Within rev-vdW-DF2 with spin-orbit coupling, a stack of MoSe2, WSe2 and WSe2 (bottom to top) in AbA BcB CaC stacking (sites lettered from the bottom, anions in capitals, strained to a common lattice) (remark: not checked against measurements) is found to have a share of the conduction band minimum on layer 2 from the bottom of 33 % and a share of the conduction band minimum on layer 3 from the bottom of 8 %.

Within PBE0-D3(BJ) on r2SCAN+rVV10 geometries, one Kr atom in a-Al2O3 (in the ring of 5 Al and 5 O forming one cell's limiting constriction, whose centre lies 1.56 Å from the nearest atom of the undistorted network, shortest contact 2.46 Å for Kr···O) (remark: not checked against measurements; a learned potential made the glass; bonds of the glass change; one of the path's saddles is unconfirmed, so the barrier may be too low; a lower path may be missing; the top is approximate, as no saddle converged) is found to have a barrier to permeation (highest point of the easiest path through the glass, relative to the free gas) of 6.23 eV and a barrier to diffusion (highest point of the easiest path through the glass, relative to the lowest site) of 5.07 eV.

Within PBEsol on HSE06 geometries, a Si dangling bond (backed by three Si) (charge -1; 0.2 Å into the Si from the Si/SiO2 interface at the channel's upper face; nearest its centre are Si at 0.0 Å, Si at 2.4 Å and Si at 2.4 Å) in a stack of HfO2-on-SiO2 dielectric stack on the (001) surface of silicon (remark: atoms' shifts narrowly missed their lab check; one small model of the interface) is found to have an initial-state O 1s binding-energy shift caused by the defect (one atom 4.4 Å from the defect's centre) of -0.21 eV.

Within r2SCAN+rVV10 with PBEsol's Born charges and ε∞, perovskite SrTiO3 with 1 La for Sr and 1 Al for Ti in 4 formula units (lowest arrangement found, (111) film at 0% biaxial strain, space group P1, pseudocubic axes a ≤ b ≤ c, single domain at 0 K and fixed strain) (remark: this method missed its lab check; functionals disagree on how polar it is; for one orientation of the dopants; r2SCAN+rVV10 missed a lab check of how strain shifts anatase's soft mode; omits the quantum motion that keeps real SrTiO3 non-polar) is found to have a polarization induced by 1 MV/cm (normal to the film, in the softer sense) of 9.31 μC/cm² and an energy density stored at 1 MV/cm (normal to the film, in the softer sense) of 4.07 J/cm³.

Within rev-vdW-DF2, the reaction Mo(C6H6)* → Mo(cyclo[CCHCHCHCHCH])* + H* on Mo/N-terminated β-Mo2N(001) (remark: this method missed its lab check) is found to have an activation barrier from the adsorbed reactant of 0.73 eV.

Within transition-state theory with Eckart tunneling on r2SCAN-D4//ωB97X-D3(BJ), the gas-phase reaction Rh(CH2CHCH2)(CO)2 + HCl → RhCl(CO)2 + CH3CHCH2 (remark: the same calculation in ωB97M-V missed its lab check on rates; a lower saddle may exist) is found to have a log10 of the rate constant in cm³ molecule⁻¹ s⁻¹ (100 °C, high-pressure limit) of -20.2, a log10 of the rate constant in cm³ molecule⁻¹ s⁻¹ (200 °C, high-pressure limit) of -18.8, a log10 of the rate constant in cm³ molecule⁻¹ s⁻¹ (300 °C, high-pressure limit) of -17.8 and a log10 of the rate constant in cm³ molecule⁻¹ s⁻¹ (400 °C, high-pressure limit) of -17.1.

Within r2SCAN+rVV10//rev-vdW-DF2, splitting of chemisorbed SiBr2CH3 into adsorbed SiBrCH3 and a bromine adatom on Si-terminated C54-type TiSi2(111) (remark: the same calculation in rev-vdW-DF2 missed its lab check) is found to have an activation barrier from the adsorbed reactant of 0.09 eV.

A Ga atom (neighbours O at 1.88, 1.88 and 1.89 Å; nearest metal Zn at 2.94 Å; 1.81 Å from the defect) with the most spin in its sphere at an O vacancy (charge +1; the missing O was bonded to 2 Ga and 1 Zn; nearest metals Ga at 1.8 Å, Zn at 2.5 Å, Ga at 2.7 Å, Zn at 3.6 Å and Ga at 3.7 Å) in amorphous Ga-Zn oxide (Ga:Zn = 1:1) was studied in HSE06 on r2SCAN geometries (remark: not checked against measurements; a learned potential made the glass; this method's Ga and In couplings were 30 to 70% too small in two measured radicals; the isotropic part lacks core polarization; this form is never the stable one in HSE06), where its isotropic ⁶⁹Ga hyperfine coupling equals 3555 MHz, its principal ⁶⁹Ga hyperfine value (smallest in size) equals 3472 MHz, its principal ⁶⁹Ga hyperfine value (middle in size) equals 3473 MHz and its principal ⁶⁹Ga hyperfine value (largest in size) equals 3720 MHz.

gaseous GeClI2 (name: chlorodiiodogermyl radical) was studied in ωB97X-D3(BJ), where its Ge-Cl distance equals 2.150 Å, its Ge-I distance (center to ligand) equals 2.490 Å, its Cl-Ge-I angle equals 108 degrees and its I-Ge-I angle equals 111 degrees.

Within HSE06-D3(BJ)//r2SCAN+rVV10, the etch step (*CH2)SiF2(CH3) + HF(g) + NH3(g) → *CH3 + NH3(g) + SiF3(CH3)(g) (HF breaking the last Si-C back bond, with NH3 as the proton's relay) on α-cristobalite SiO2(101) surface with 4.9 single silanols/nm² (computational cell spanning 1.63 nm² in the surface plane) (remark: not checked against measurements; a lower adsorbed state, with the proton already passed, may exist) is found to have a co-adsorption energy of both molecules before reaction (negative if bound) of -1.44 eV.

Within HSE06 (relaxed in HSE06) + transition-state theory with r2SCAN prefactors, hydrogen interstitial defect in amorphous In-Ga-Zn oxide of metal composition In:Ga:Zn = 2:3:1 (simulation cell of 174 atoms, sample ID 5) (remark: a learned potential made the glass; the activation energy is too high, to judge by measurements) is found to have a log10 of the defect's diffusivity in cm²/s (charge +1, at 100 °C) of -22.4, a log10 of the defect's diffusivity in cm²/s (charge +1, at 200 °C) of -17.9, a log10 of the defect's diffusivity in cm²/s (charge +1, at 300 °C) of -14.9 and a log10 of the defect's diffusivity in cm²/s (charge +1, at 400 °C) of -12.9.

Within r2SCAN on r2SCAN+rVV10 geometries, a surface Si atom (bonded to 3 Si, and to F of the adsorbate; 1.5 Å below the adsorbate-free surface's top heavy atom) beside reacted XeF2 (split into Xe (with no bond to the surface) and 2 × F (on Si)) on dimerized Si(100) (2×1) fully covered by OH/H pairs, one per dimer, with the OH groups in line along one side of the row (surface coverage 0.85 nm⁻²) (remark: other products may be lower) is found to have a Bader charge of Si (ground state) of 0.80 e and a Bader charge of Si (with the core hole, counting its charge) of -0.25 e.

Within r2SCAN+rVV10, perovskite-type BaSnO3 ((110) film at +2% biaxial strain, space group Cmmm) (remark: not checked against measurements) is found to have an effective coordination number of Sn of 6, a largest displacement of Sn from its ideal site of 0.00 Å and a largest displacement of O from its ideal site of 0.00 Å.

A Zn atom (bonded to 5 O at 1.93 to 2.27 Å) in amorphous oxide with a metal composition of In:Ga:Zn = 1:1:2 (pristine, quenched model 3) was studied in HSE06 on r2SCAN geometries (remark: such values missed their lab check; a learned potential made the glass), where its quadrupole coupling C_Q of ⁶⁷Zn equals 15.4 MHz.

A Si atom (in C3H9Si; bonded to 3 C, and to 3 W of the surface) of the adsorbed product of the step SiMe3(NMe2) → SiMe3* + NMe2* on bare W(110) (coverage 0.88 per nm²) was studied in r2SCAN ΔSCF on r2SCAN+rVV10 geometries (remark: not checked against measurements; the product may have lower forms), where its core-level Si 2p3/2 binding-energy shift (relative to Si bonded to N and 3 C in gaseous SiMe3(NMe2), after adding the adsorbate-free surface's work function) equals -1.03 eV, its initial-state part of the Si 2p3/2 shift (relative to Si bonded to N and 3 C in gaseous SiMe3(NMe2), after adding the adsorbate-free surface's work function) equals 1.72 eV and its final-state (screening) part of the Si 2p3/2 shift (relative to Si bonded to N and 3 C in gaseous SiMe3(NMe2), after adding the adsorbate-free surface's work function) equals -2.75 eV.

Within PBEsol ΔSCF on HSE06 geometries, an N atom (bonded to 3 Si at 1.71 to 1.76 Å; 2.6 Å from the defect's centre; 0.1 Å into the amorphous Si3N4 from the interface) at an N dangling bond (backed by two Si) with O in place of the N (charge 0; 0.6 Å into the amorphous Si3N4 from the interface) in a stack of Si3N4/Si(001) stack (remark: atoms' shifts narrowly missed their lab check; one small model of the interface) is found to have a core-level N 1s binding-energy shift (relative to the same atom without the defect) of -0.22 eV, an initial-state part of the N 1s shift (relative to the same atom without the defect) of -0.26 eV and a final-state (screening) part of the N 1s shift (relative to the same atom without the defect) of 0.04 eV.

PhEt adsorbed on Ru(10-15) (PhEt: ethylbenzene) was studied in rev-vdW-DF2 (remark: this method missed its lab check), where its adsorption energy (negative if bound) equals -2.70 eV and its formation energy (against CH4(g) and H2(g)) equals 4.80 eV.

Within RPBE//rev-vdW-DF2, surface decomposition of SiClI* to SiI* + Cl* on the Si termination of tetragonal-phase WSi2(112) is found to have an activation barrier from the adsorbed reactant of 0.31 eV.

Within HSE06 on r2SCAN geometries, a Zn atom (bonded to 4 O at 1.91 to 2.24 Å) in amorphous InGaZnO4 (cooled at 3 K/ps) (defect-free, quenched sample 3) (remark: such values missed their lab check; a learned potential made the glass; the sign means little, as η is near 1) is found to have a quadrupole coupling C_Q of ⁶⁷Zn of -33.5 MHz.

Within RPBE//rev-vdW-DF2, COOH(ads) → CO2(ads) + H(ads) on Si-terminated Mo3Si(110) (remark: not checked against measurements) is found to have a reaction energy (each species adsorbed separately) of 0.34 eV.

Within ωB97M-V/C-PCM//B3LYP-D4, the aqueous cleavage of the B-O bond of B(OH)2-OSi(OH)3 (a cluster model of borosilicate glass) by HF with H3PO4 (microsolvated by 3 additional H2O, c(preassociated etchant) = 1 mol/L, associative path) (remark: this method missed its lab check; the change with temperature is unreliable) is found to have a log10 of the Eyring rate per bond in s⁻¹ (80 °C, 1 mol/L of preassociated etchant) of 2.6 and a log10 of the Eyring rate per bond in s⁻¹ (160 °C, 1 mol/L of preassociated etchant) of 2.3.

Within ωB97M-V//ωB97X-D3(BJ), the gas-phase dissociative ionization e⁻ + Mg(iPr)Cl → MgCl + iPr⁺ + 2 e⁻ (remark: not checked against measurements) is found to have a thermochemical threshold energy at 0 K of 9.48 eV.

Within ωB97M-V/C-PCM//B3LYP-D4, the reaction in which peracetic acid oxidizes the Ge–Si bond of the SiGe model cluster Ge(GeH3)2(OH)–SiH3 in water (microsolvated by 3 additional H2O, c(etchant) = 1 mol/L, oxidation in multiple steps) (remark: this method missed its lab check; the vibrations don't confirm a saddle; ωB97M-V's barriers for Ge and SiGe are far above those from measured etch rates) is found to have a Gibbs energy barrier at 25 °C (largest rise from the reactants or any minimum reached first) of 79.0 kJ/mol and a log10 of the Eyring rate per bond in s⁻¹ (25 °C, 1 mol/L of etchant) of -1.0.

Within HSE06 hybrid DFT, amorphous In-Ga-Zn oxide (In:Ga:Zn = 3:2:1) (remark: a learned potential made the glass) is found to have a share of the highest filled state on In of 3 %, a share of the highest filled state on Ga of 1 %, a share of the highest filled state on Zn of 8 % and a share of the highest filled state on O of 88 %.

BH2Br adsorbed on Mo(110) was studied in detailed balance with unit sticking on r2SCAN+rVV10//rev-vdW-DF2 (remark: the same calculation in rev-vdW-DF2 missed its lab check on binding energies; some starts fell apart, so it may be short-lived), where its log10 of the desorption rate constant in s⁻¹ (200 °C) equals -16.4, its log10 of the desorption rate constant in s⁻¹ (300 °C) equals -10.6 and its log10 of the desorption rate constant in s⁻¹ (400 °C) equals -6.6.

the aqueous oxidation of the Si-Si bond of SiHF-Si on an edge of a ten-atom cage cut from silicon and capped with H, as on a (100) face (a cluster model of silicon) by H2O2 (3 further explicit waters, etchant at 1 mol/L, multistep oxidation) was studied in B3LYP-D4/C-PCM (remark: this method missed its lab check), where its Gibbs energy rise at 25 °C (between the two points that set ωB97M-V's barrier) equals 82.6 kJ/mol.

1L-GeS in the SnS-type phase (at +2% strain along the armchair axis with the other axis held, uniform polarization reversal at fixed lattice) was studied in DFT-LDA (remark: not checked against measurements), where its switching barrier equals 114.26 meV per 4-atom cell.

Within optB88-vdW//rev-vdW-DF2, Al(CH3)3 adsorbed on Al/Ni-terminated NiAl(110) precovered with 0.6 iPr-amd per nm² (1.64 nm² cell, iPr-amd: N,N'-diisopropylacetamidinate) (remark: the same calculation in rev-vdW-DF2 missed its lab check on clean surfaces) is found to have an adsorption energy (negative if bound) of -1.03 eV.

Within r2SCAN meta-GGA, an H atom (nearest O at 0.977 and 2.46 Å; its O has Ga at 1.91 Å (which has 4 O), Zn at 1.99 Å (4 O), Zn at 2.46 Å (5 O)) at interstitial H (charge 0; as a hydroxyl; nearest metals Ga at 2.4 Å, Zn at 2.5 Å, Ga at 2.6 Å, Zn at 2.7 Å and Zn at 2.8 Å) in amorphous Ga-Zn mixed oxide with a molar Ga-to-Zn ratio of 1:2 (remark: not checked against measurements; a learned potential made the glass; this form is never the stable one in HSE06) is found to have an isotropic ¹H hyperfine coupling of -8.3 MHz, a principal ¹H hyperfine value (smallest in size) of 4.7 MHz, a principal ¹H hyperfine value (middle in size) of -11.0 MHz and a principal ¹H hyperfine value (largest in size) of -18.5 MHz.

an isolated neutral H–Os atom pair (lowest electronic state found, relative to the separated-atom limit) was studied in scalar-relativistic PBE0 (remark: not checked against measurements), where its interaction energy (0.07 Å apart) equals 8261.0 eV, its interaction energy (0.1 Å apart) equals 4703.8 eV, its interaction energy (0.125 Å apart) equals 3219.3 eV, its interaction energy (0.15 Å apart) equals 2303.8 eV, its interaction energy (0.2 Å apart) equals 1279.8 eV and its interaction energy (0.25 Å apart) equals 777.6 eV.

Within B2GP-PLYP-D3(BJ)//ωB97X-D3(BJ), the electron-induced heterolytic cleavage HfClBr3 → HfBr3⁺ + Cl⁻ in the gas phase (remark: not checked against measurements) is found to have a thermochemical threshold energy at 0 K of 9.26 eV.

one Sc atom on free-standing monolayer 1H-MoSe2 with one Mo vacancy was studied in r2SCAN+rVV10 (remark: this method missed its lab check), where its binding energy (at its deepest site, against the free atom, positive if bound) equals 10.52 eV, its energy relative to bulk Sc (at its deepest site) equals -6.32 eV and its energy relative to an adatom on the pristine sheet (at its deepest site) equals -8.52 eV.